When the (100) face of ordered Cd0.2Zn0.8O (I-4, #82) (3.7 Å film) is calculated with optPBE-vdW (remark: doubtful: it includes the strain energy of another functional's geometry), the surface energy γ is 1.82 J/m².